We ran r2SCAN on the C11b WSi2(110) / about 10 Å of melt-quenched TiN / C11b WSi2(110) junction (the lowest in energy of 3 small samples, listed from the bottom up, close-packed rows parallel) (remark: a learned potential made the glass) and found that its average Bader charge per Ti atom in the interlayer is 1.73 e and its average Bader charge per N atom in the interlayer is -1.68 e.
When the hcp Ru(0001) / about 10 Å of melt-quenched Ti2ON / hcp Ru(0001) junction (the lowest in energy of 3 small samples, listed from the bottom up, close-packed rows parallel) is calculated with r2SCAN (remark: a learned potential made the glass; the film is partly ordered), the average Bader charge per Ti atom in the interlayer is 1.73 e, the average Bader charge per O atom in the interlayer is -1.32 e and the average Bader charge per N atom in the interlayer is -1.67 e.